* Fe2Si in P-3m1: r2SCAN shear elastic modulus 149 GPa, modulus of elasticity 371 GPa
* KFeO2 in R3: r2SCAN shear elastic modulus 15 GPa, modulus of elasticity 37 GPa
* HfTa₂Si₂N₆ in R-3m: r2SCAN shear elastic modulus 103.1 GPa, modulus of elasticity 242 GPa
* Bi₅Mn₇O₁₈ in P-1: r2SCAN shear elastic modulus 55 GPa, modulus of elasticity 144 GPa
* AcAgOSe in P4/nmm: r2SCAN shear elastic modulus 34 GPa, modulus of elasticity 88 GPa
* CuGeP in Cc: r2SCAN+rVV10 shear elastic modulus 45 GPa, modulus of elasticity 113 GPa
* Mo₃O₈ in C2/m: r2SCAN+U shear elastic modulus 14 GPa, modulus of elasticity 35 GPa
* Sc2MnAlB2 in Cm: r2SCAN shear elastic modulus 66 GPa, modulus of elasticity 161 GPa
* LiPd7 in Fm-3m: r2SCAN shear elastic modulus 58 GPa, modulus of elasticity 156 GPa
* Th₃Se₂S in Immm: r2SCAN shear elastic modulus 33 GPa, modulus of elasticity 91 GPa
* Fe₃ScO₆ in Pna2₁: r2SCAN+U shear elastic modulus 67 GPa, modulus of elasticity 178 GPa
* Ti₃GaO in Cmcm: r2SCAN shear elastic modulus 82 GPa, modulus of elasticity 211 GPa
* ZnBeWMoN₄ in Pm: r2SCAN shear elastic modulus 142 GPa, modulus of elasticity 365 GPa
* TaMoMn₃Si in P6₃mc: r2SCAN shear elastic modulus 135 GPa, modulus of elasticity 334 GPa
* V₈Si₃O₁₆ in P-4m2: r2SCAN+U shear elastic modulus 83 GPa, modulus of elasticity 213 GPa
* MnAg₂Au₂ in C2/m: r2SCAN shear elastic modulus 35 GPa, modulus of elasticity 96 GPa